Computed values

baddeleyite-type hafnium oxide, fluorine–carbon defect pair (F_O–C_O), in its lowest form at each charge by HSE06 (remark: the supercell may bias an open shell's anisotropy; not checked against measurements) -> hydrostatic strain-induced shift in formation energy for charge state q = +2 at ΔV/V = -1.5%, with EF at the valence band maximum 44 meV, hydrostatic strain-induced shift in formation energy for charge state q = +2 at ΔV/V = +1.5%, with EF at the valence band maximum -62 meV, E_form(ε_biax = -2%) − E_form(ε_biax = 0), (001) plane, q = +2, EF = EV 42 meV, E_form(ε_biax = +2%) − E_form(ε_biax = 0), (001) plane, q = +2, EF = EV -201 meV, formation energy change ΔE_form at the VBM for defect charge +2 (uniaxial stress ∥ [100], -1% strain) -16 meV, formation energy change ΔE_form at the VBM for defect charge +2 (uniaxial stress ∥ [100], +1% strain) 8 meV
4H-silicon carbide in #186, magnesium replacing silicon, in its lowest form at each charge by HSE06 (remark: not checked against measurements) -> ΔEf (q = 0) at a hydrostatic volume change ΔV/V0 = -1.5% 164 meV, ΔEf (q = 0) at a hydrostatic volume change ΔV/V0 = +1.5% -164 meV, change in defect formation energy at -2% biaxial strain in the (001) plane for charge state 0 263 meV, change in defect formation energy at +2% biaxial strain in the (001) plane for charge state 0 -328 meV, change in defect formation energy at -1% strain under uniaxial stress along [100] for charge state 0, most favorable orientation 52 meV, change in defect formation energy at +1% strain under uniaxial stress along [100] for charge state 0, most favorable orientation -66 meV